[PBEsol] Sr2FeWO6 (strontium iron tungsten oxide) (space group Fm-3m): formation energy per atom = -2.47 eV/atom
[r2SCAN] Zn2SSe (space group R-3m): formation energy per atom = -0.58 eV/atom
[PBE] La3Co2Ga2 intermetallic (space group Pbcm): formation energy per atom = -0.40 eV/atom
[rev-vdW-DF2] WMo3Se8 (tungsten molybdenum selenide) (space group P-6m2): formation energy per atom = -0.65 eV/atom
[PBEsol] ZnHg3S4 (space group Cm): formation energy per atom = -0.35 eV/atom
[LDA] TiHfMoSi6 (titanium hafnium molybdenum silicide) (space group P2) (remark: doubtful: it includes the strain energy of another functional's geometry): formation energy per atom = -0.59 eV/atom
[optB88-vdW] AgIn intermetallic (space group P4/mmm), relaxed from Cmmm: formation energy per atom = 0.04 eV/atom
[PBE+U] AgAu2VO4 (silver gold vanadium oxide) (space group C2/c): formation energy per atom = -1.13 eV/atom
[rev-vdW-DF2] WMoS4 (tungsten molybdenum sulfide) (space group P-3m1): formation energy per atom = -1.01 eV/atom
[rev-vdW-DF2] Ru4Ge3Si (space group R3) (remark: doubtful: it includes the strain energy of another functional's geometry): formation energy per atom = -0.23 eV/atom
[PBE+U] MgZnCrO4 (space group P4322): formation energy per atom = -2.23 eV/atom
[r2SCAN] Pb2SSe (space group P-1): formation energy per atom = -0.68 eV/atom
[r2SCAN] WMo3N2 (tungsten molybdenum nitride) (space group Imm2): formation energy per atom = -0.29 eV/atom
[PBE+U] Rb2NaCo3F12 (space group C2/m): formation energy per atom = -2.57 eV/atom
[r2SCAN] Nb2CAs MAX phase (space group P63/mmc): formation energy per atom = -0.79 eV/atom
[PBE+U] La4MnFe3O12 (space group P-1): formation energy per atom = -2.90 eV/atom
[PBEsol] CsRbSnBr3I3 (space group C2): formation energy per atom = -1.24 eV/atom
[r2SCAN] W3Co8Al (space group R3m) (remark: doubtful: it includes the strain energy of another functional's geometry): formation energy per atom = 0.05 eV/atom
[r2SCAN] TiTa intermetallic (space group Cmmm): formation energy per atom = 0.08 eV/atom
[MACE-MPA-0 (machine-learned potential)] CoCu3 intermetallic (space group Pmmm): formation energy per atom = 0.12 eV/atom
[LDA] YSc3AlN5 (space group R3m): formation energy per atom = -2.11 eV/atom
[PBEsol] RuCd2Al intermetallic (space group Pm): formation energy per atom = 0.09 eV/atom
[vdW-DF] Hg2Zn2Se3Te (space group Pm): formation energy per atom = -0.44 eV/atom
[rev-vdW-DF2] MoWS2Se2 (space group P3m1): formation energy per atom = -0.80 eV/atom